Computed values

amorphous HfO2 with 6.7 OH per nm², 1-octanethiol adsorbed, 2.39 nm² cell / optB88-vdW//r2SCAN+rVV10 (remark: not checked against measurements; one patch of a glass that a learned potential made) / adsorption energy of the intact molecule, negative when bound -1.67 eV
bare Ru(0001), tricarbonyl(trimethylenemethane)ruthenium adsorbed on a full inhibitor layer of phenol (bound by phenol → C6H5O* + ½ H2; 2.5 per nm²), 1.57 nm² cell / r2SCAN+rVV10 (remark: not checked against measurements) / adsorption energy of the intact molecule, negative when bound -0.63 eV
amorphous SiO2 with 4.1 OH/nm², tricarbonyl(trimethylenemethane)ruthenium adsorbed on a full inhibitor layer of 1,3-diisopropylimidazol-2-ylidene (bound by IiPr + H* → C9H17N2*; 0.7 per nm²), 1.45 nm² cell / optB88-vdW//r2SCAN+rVV10 (remark: not checked against measurements; one patch of a glass that a learned potential made; the slab has a lower form) / adsorption energy of the intact molecule, negative when bound -0.88 eV
clean TiN(100), bis(cyclopentadienyl)nickel adsorbed, 1.16 nm² cell / optB88-vdW//r2SCAN+rVV10 (remark: not checked against measurements; the adsorbed molecule has a nearly broken bond) / adsorption energy of the intact molecule, negative when bound -2.13 eV
bare W(110), HfCl4 adsorbed on a full inhibitor layer of butylsilane (bound by SiH3(nBu) → SiC4H11* + ½ H2; 4.7 per nm²), 1.48 nm² cell / optB88-vdW//r2SCAN+rVV10 (remark: not checked against measurements) / adsorption energy of the intact molecule, negative when bound -0.49 eV
Si(100)-(2×1), with one H on each dimer atom, carrying the product of Mo(PhEt)2 → Mo(PhEt)* + PhEt (with further changes of bonds), H2 adsorbed, 1.18 nm² cell / optB88-vdW//r2SCAN+rVV10 (remark: not checked against measurements; the precursor's own reaction is doubtful) / adsorption energy of the intact molecule, negative when bound -0.09 eV